Simulation summary

Formula  Symmetry  Case  Method  Result
Ge4Si5C3  P3m1  +1.6% biaxial strain in the (0001) plane, other dimensions held  DFT (r2SCAN)  mean nearest-neighbor separation 2.087 angstrom; min. C–1NN distance 1.894 angstrom; longest C–X distance (X = first-shell neighbor) 2.167 angstrom
ScNi2Pt2Au  Imm2  +2.4% biaxial strain in the (001) plane, other dimensions held  DFT (r2SCAN)  mean nearest-neighbor separation 2.622 angstrom; min. Sc–1NN distance 2.910 angstrom; longest Sc–X distance (X = first-shell neighbor) 3.178 angstrom
Cu2IrNi  C2/m, No. 12  +2% (100) biaxial strain, out-of-plane dimension fixed  DFT (r2SCAN)  mean nearest-neighbor separation 2.574 angstrom; min. Ni–1NN distance 2.564 angstrom; longest Ni–X distance (X = first-shell neighbor) 2.617 angstrom
Mn5Pt  Cmmm, No. 65  +3.38% [001]/[100] shear strain  DFT (PBEsol)  mean nearest-neighbor separation 2.472 angstrom; min. Pt–1NN distance 2.509 angstrom; longest Pt–X distance (X = first-shell neighbor) 2.595 angstrom
manganese(II) selenate  Cmcm, No. 63  -2.25% (001) biaxial strain, out-of-plane dimension fixed  DFT (r2SCAN)  mean nearest-neighbor separation 1.723 angstrom; min. O–1NN distance 1.635 angstrom; longest O–X distance (X = first-shell neighbor) 1.673 angstrom
manganese silicon nitride  P6_3/mmc, No. 194  lattice fixed to that of MnCN2  DFT (r2SCAN)  mean nearest-neighbor separation 1.739 angstrom; mean distance between the silicon site and the 2 closest atoms 1.626 angstrom
Ga2SeSi  I-42d, No. 122  +3% [100]/[001] shear strain  hybrid DFT (HSE06)  mean nearest-neighbor separation 2.419 angstrom; longest Ga–X distance (X = first-shell neighbor) 2.576 angstrom
CaK2Se2  P-3m1  +1.6% biaxial strain in the (10-10) plane, other dimensions held  hybrid DFT (HSE06)  mean nearest-neighbor separation 3.108 angstrom; min. Ca–1NN distance 3.143 angstrom; longest Ca–X distance (X = first-shell neighbor) 3.188 angstrom